First-principles data

| compound | symmetry | system | functional | remark | conduction-band effective mass [mₑ] | experimental value |
|---|---|---|---|---|---|---|
| CsI | Fm$\bar{3}$m | (001) plane strained biaxially by +1.5% | GGA-PBEsol | - | 0.34 | unstrained CsI (CsCl type, Pm-3m): electron mass = 0.96 m_e (polaron mass) |
| Cd$_6$S$_2$SeTe$_3$ | Cm | (001) plane strained biaxially by +2% | DFT-LDA | - | 0.06 | - |
| ordered W$_{0.25}$Mo$_{0.75}$Te$_2$ | Imm2 | - | rVV10 | doubtful | 0.55 | - |
| ZnSnBr$_6$ | R$\bar{3}$ | - | GGA-PBE | - | 0.28 | - |